First-principles data

DD-RSH-CAM with spin-orbit coupling predicts that zircon-type ScAsO₄ (space group No. 141) has a calculated E_g^dir − E_g (DD-RSH-CAM) of 0.00 eV.
DD-RSH-CAM with spin-orbit coupling predicts that Y₂Ge₂O₇ (space group No. 14) has a calculated E_g^dir − E_g (DD-RSH-CAM) of 0.00 eV.
DD-RSH-CAM with spin-orbit coupling gives Ca₂Pd₃O₈ (space group No. 166) a calculated E_g^dir − E_g (DD-RSH-CAM) of 0.03 eV.
DD-RSH-CAM with spin-orbit coupling predicts that Sc₆SeO₁₂ (space group No. 148) has a calculated E_g^dir − E_g (DD-RSH-CAM) of 0.00 eV.
DD-RSH-CAM with spin-orbit coupling predicts that MgGaAlTe₄ (space group No. 82) has a calculated E_g^dir − E_g (DD-RSH-CAM) of 0.29 eV.
DD-RSH-CAM gives CaSc₂O₄ (space group No. 62) a calculated E_g^dir − E_g (DD-RSH-CAM) of 0.00 eV.
DD-RSH-CAM with spin-orbit coupling predicts that ZnC₄H₂O₄·2H₂O (space group No. 14) has a calculated E_g^dir − E_g (DD-RSH-CAM) of 0.00 eV.
DD-RSH-CAM with spin-orbit coupling predicts that Na₂Cd₃F₈ (space group No. 166) has a calculated E_g^dir − E_g (DD-RSH-CAM) of 0.00 eV.